Computed values

1. Ir3PbSn2 (#155): PET-OMat-S (machine-learned potential) lowest optical phonon at the zone centre (negative if imaginary) 55.66 cm⁻¹
2. AgLa5 (#123), (110) plane strained biaxially by +3%, remaining dimensions unchanged: HSE06 lowest optical phonon at the zone centre (negative if imaginary) 39.01 cm⁻¹
3. Al3AsP2 (#119), biaxially strained by +0.5% in the (001) plane: PET-OMat-S (machine-learned potential) lowest optical phonon at the zone centre (negative if imaginary) 103.9 cm⁻¹, mean lattice thermal conductivity at 300 K 44.59 W/(m K), lattice thermal conductivity across the c axis at 300 K 50.92 W/(m K), mean lattice thermal conductivity at 300 K with a single isotope of each element 44.59 W/(m K)
4. CLa5 (#166): PET-OMAD-S (machine-learned potential) lowest optical phonon at the zone centre (negative if imaginary) -51.69 cm⁻¹
5. MgLaYAl (F-43m): LDA lowest optical phonon at the zone centre (negative if imaginary) 142.8 cm⁻¹
6. In2MgO6Sn (#146), uniaxial strain ε = -0.5% along [1-100]: r2SCAN lowest optical phonon at the zone centre (negative if imaginary) 139.3 cm⁻¹, mean electronic relative permittivity 4.009, long-wavelength refractive index (mean over directions) 2.002
7. BeSSe4Zn4 (#160), lattice fixed to that of BeCd4SSe4: PBEsol lowest optical phonon at the zone centre (negative if imaginary) 40.84 cm⁻¹
8. InLuO2Y (#107): PBEsol lowest optical phonon at the zone centre (negative if imaginary) 60.81 cm⁻¹